With r2SCAN+rVV10, we obtain for C6H6N4O8 in P-1, #2 a m_h* at 3° from [110] of 2.2 m_e, a m_h* at 15° from [1−11] of 27 m_e and a m_h* at 18° from [10−1] of 46 m_e.

Calculations on Eu2BN2Br in R-3m, #166 with r2SCAN yield a m_h* (ab plane) of 17 m_e and a hole effective mass along c of 28 m_e.

Calculations on C7H4F2O2 in P2_1/c, #14 with r2SCAN+rVV10 yield a hole effective mass along [100] of 1.8 m_e and a hole effective mass along c of 38 m_e.

With r2SCAN+rVV10, we obtain for Cs4AuHF2 in P2/m a hole effective mass along b of 6.5 m_e, a hole effective mass along c of 15 m_e and an effective hole mass m_h along the reciprocal axis a* of 24 m_e.

With r2SCAN+rVV10, we obtain for C12H17NO3S in P-1, #2 a m_h at 12° to [100] of 13 m_e, a hole effective mass m_h* at 12° from the b* axis of 27 m_e and a hole effective mass at 8° from the c* axis of 42 m_e.

With r2SCAN+rVV10, we obtain for Rb6H4Se in Cmcm, #63 a hole effective mass along [100] of 0.77 m_e.

Calculations on RbAgNpCl6 in P-31c, #163 with r2SCAN+rVV10 yield a m_h* (ab plane) of 6.6 m_e and a hole effective mass along c of 41 m_e.

Calculations on CsAcS2 in R-3m, #166 with r2SCAN+rVV10 yield a m_h* (ab plane) of 1.7 m_e and a hole effective mass along c of 2.2 m_e.